Calculated properties

Cs$_{2}$PdTeO$_{6}$ (P$\bar{3}$m1); r2SCAN; mean atomic volume 19.2 Å3/atom
SrAu6Bi2 (Immm); r2SCAN; imaginary dielectric function ε$_{2}$ (interband only) at 0.5 eV 45; imaginary dielectric function ε$_{2}$ (interband only) at 0.75 eV 41; imaginary dielectric function ε$_{2}$ (interband only) at 1 eV 37; imaginary dielectric function ε$_{2}$ (interband only) at 1.25 eV 31; imaginary dielectric function ε$_{2}$ (interband only) at 1.5 eV 27; imaginary dielectric function ε$_{2}$ (interband only) at 2 eV 21
CuSe4S2Br2 (P-1); r²SCAN+rVV10; E(VB) − E(VB−1) in the spin channel of the valence-band maximum 0.01 eV
Hf$_{2}$PdPt$_{9}$ (P4/mmm); r2SCAN; imaginary dielectric function ε$_{2}$ (interband only) at 3 eV 17; imaginary dielectric function ε$_{2}$ (interband only) at 5 eV 11
CaMg$_{14}$NiO$_{16}$ (P4/mmm); r²SCAN+U shifted to the HSE06 gap; absorption threshold for vertical transitions at α = 1 μm⁻¹ 5.66 eV; computed energy difference ΔE (absorption onset minus band gap) 0.13 eV; absorption threshold for vertical transitions at α = 10 μm⁻¹ 5.70 eV; 589 nm absorption coefficient due to k-conserving transitions 0.00 per μm; ideal solar cell efficiency for a 0.5 μm thick absorber with direct absorption only 0.0 %
MgNi$_{2}$O$_{4}$ (I4$_{1}$/amd); r²SCAN+U; shear modulus 64.4 GPa; modulus of elasticity 171 GPa; Poisson's ratio 0.33; theoretical density 4.90 g/cm^3; bulk modulus under hydrostatic loading 168 GPa; A^U 1.4
Zr$_{6}$Au$_{5}$In (Immm); r2SCAN; abs(m$_{spin}$) on Zr (SOC) 0.35 μ_B
Ba$_{4}$Si$_{2}$Te$_{5}$Se$_{3}$ (P1); r²SCAN+rVV10; average atomic basin volume of barium from Bader analysis 28.4 Å³; average atomic basin volume of silicon from Bader analysis 12.2 Å³; average atomic basin volume of tellurium from Bader analysis 46.8 Å³; average atomic basin volume of selenium from Bader analysis 35.8 Å³